Simulation summary

La4Ti3O12 (R-3), In substituting for Ti (site 2 of 2), 1 in 6 / SevenNet-0 (machine-learned potential) / substitutional energy 6.18 eV
HfZrNb2N4 (P3m1), W substituting for Nb (site 1 of 2), 1 in 8 / r²SCAN+SOC (remark: doubtful: it includes the strain energy of another functional's geometry) / substitutional energy 2.35 eV
Ni₃B (Cmcm), substitutional zinc on the nickel site (14-fold site), sublattice concentration 1/18 / LDA (remark: doubtful: it includes the strain energy of another functional's geometry) / substitutional energy 0.10 eV
Al₃Au₂PtZr₂Hf (Amm2), substitutional nickel on the gold site, sublattice concentration 1/8 / HSE / substitutional energy 0.35 eV
Cu₄Ag₅ (C2/m), substitutional magnesium on the silver site (site 2 of 3), sublattice concentration 1/20 / GGA-PBEsol / substitutional energy -0.65 eV
beta-MoGe₂ (I4/mmm), substitutional yttrium on the molybdenum site, sublattice concentration 1/9 / r²SCAN / substitutional energy 0.59 eV
chalcopyrite GaAgSe₂, substitutional molybdenum on the gallium site, sublattice concentration 1/10 / PET-OMat-S (machine-learned potential) / substitutional energy 2.29 eV
MoTa₂Ti (Immm), substitutional tungsten on the tantalum site, sublattice concentration 1/18 / SOGGA11 (remark: doubtful: it includes the strain energy of another functional's geometry) / substitutional energy -0.08 eV
Rb2LiAlF6 (P-3m1), In substituting for Al, 1 in 6 / HSE (remark: doubtful: it includes the strain energy of another functional's geometry) / substitutional energy 5.06 eV
W₂Ta₂S₇Te (P1), substitutional vanadium on the tantalum site (4-fold site), sublattice concentration 1/4 / r²SCAN (remark: doubtful: it includes the strain energy of another functional's geometry) / substitutional energy 0.33 eV
MnSr₂S₂F₂ (P4̄m2), substitutional iron on the manganese site, sublattice concentration 1/4 / r²SCAN+rVV10 / substitutional energy 1.43 eV
GaIn₆As₇ (Cm), substitutional selenium on the arsenic site (site 3 of 7), sublattice concentration 1/21 / LDA (remark: doubtful: it includes the strain energy of another functional's geometry) / substitutional energy -0.24 eV
V₂WO₆ (P4₂/mnm), substitutional selenium on the vanadium site, sublattice concentration 1/8 / vdW-DF-cx (remark: doubtful: it includes the strain energy of another functional's geometry) / substitutional energy 7.56 eV
ilmenite-type SnCdO₃, substitutional calcium on the tin site, sublattice concentration 1/8 / MACE-MPA-0 (machine-learned potential) / substitutional energy 0.37 eV
Al₈Cu₂MoW (P312), substitutional gallium on the aluminum site (next to 6 Al, 3 Cu and 3 W), sublattice concentration 1/24 / GGA-PBEsol / substitutional energy 0.17 eV
CoFe₂ (P6̄m2), substitutional copper on the cobalt site, sublattice concentration 1/18 / r²SCAN+rVV10 (remark: doubtful: the cells may be in different spin or electronic states, so their differences needn't come from the stated change) / substitutional energy -23.66 eV
Nb₂C (P3̄m1), substitutional lead on the niobium site, sublattice concentration 1/18 / r²SCAN+SOC / substitutional energy 3.86 eV
CdZnO2 (Cmmm), Al substituting for Cd, 1 in 8 / vdW-DF-C09 (remark: doubtful: it includes the strain energy of another functional's geometry) / substitutional energy -4.06 eV
Al₄Ca (I4/mmm), substitutional cadmium on the calcium site, sublattice concentration 1/9 / HSE / substitutional energy 2.05 eV
AgSn5 (Fmmm), Cu substituting for Ag, 1 in 4 / HSE / substitutional energy -0.07 eV
CdNi₄Pr (F4̄3m), substitutional gallium on the cadmium site, sublattice concentration 1/4 / GGA-PBEsol / substitutional energy -0.47 eV
CuAgSr₆ (P3̄1c), substitutional palladium on the silver site, sublattice concentration 1/4 / r²SCAN+SOC (remark: doubtful: it includes the strain energy of another functional's geometry) / substitutional energy -0.97 eV
Sc₃AsTe (P2₁/m), substitutional indium on the scandium site (12-fold site), sublattice concentration 1/18 / r²SCAN+SOC (remark: doubtful: it includes the strain energy of another functional's geometry) / substitutional energy 0.72 eV
CuAg₂SbS₄ (I4̄2m), substitutional tellurium on the sulfur site, sublattice concentration 1/16 / mBEEF (remark: doubtful: it includes the strain energy of another functional's geometry) / substitutional energy 0.44 eV
LaCu2Al3 (P6/mmm), Co substituting for Cu, 1 in 18 / LDA (remark: doubtful: it includes the strain energy of another functional's geometry) / substitutional energy -0.12 eV
beta-Y2Si2O7 (C2/m), Ca substituting for Y, 1 in 6 / GGA-PBEsol / substitutional energy 3.99 eV
plumboselite (Pb₃SeO₅), substitutional indium on the selenium site, sublattice concentration 1/4 / rVV10 / substitutional energy 0.64 eV
Sn₂CdMg₃O₈ (Imm2), substitutional chlorine on the oxygen site (next to 1 Cd, 2 Mg and 1 Sn), sublattice concentration 1/16 / LAK (remark: doubtful: it includes the strain energy of another functional's geometry) / substitutional energy 3.42 eV
Bi₃Ag₄Ba₂Sb (C222), substitutional manganese on the bismuth site (5-fold site), sublattice concentration 1/9 / HSE (remark: doubtful) / substitutional energy 1.39 eV
MnGaGe (P4/nmm), Cd substituting for Ge, 1 in 8 / PET-OMat-S (machine-learned potential) / substitutional energy 0.95 eV
FeMnSi₂ (Fm3̄m), substitutional copper on the manganese site, sublattice concentration 1/8 / r²SCAN / substitutional energy 0.50 eV
VNbC (P3m1), substitutional germanium on the carbon site (next to 6 V), sublattice concentration 1/12 / optB86b-vdW (remark: doubtful: it includes the strain energy of another functional's geometry) / substitutional energy 3.53 eV